1. SiO2(101) (α-cristobalite, 4.9 single silanols/nm²), band of the Si-O stretch of OH bonded to Hf and Si (mixed with the torsion of OH bonded to Si; 2 modes per cell) at the reacting site before the step Hf-O-H* + Zr(NMe2)4 → Hf-O-Zr(NMe2)3* + HNMe2 (earlier: HfCl4 binds at O-H and loses Cl as HCl, then H2O replaces the grafted group's Cl with OH, releasing HCl (three times)), cell covering 1.6 square nanometres: PBEsol (remark: not checked against measurements; rough, from few k-points) total in-plane IR intensity per cell (both components added) 270 km/mol